r2SCAN+rVV10 predicts that Ga₆NP₅ (space group #156) has a calculated E_gap (HOMO-LUMO) of 0.000 eV.
optB88-vdW gives Nb8Au (space group I4/mmm) an electronic DOS in a window of about ±0.2 eV centered on the Fermi energy of 0.887 states/eV per atom.